Simulation summary

1. NiGeO₂ (P2₁/c, monoclinic): r2SCAN+U net spin moment 0.0 μB per atom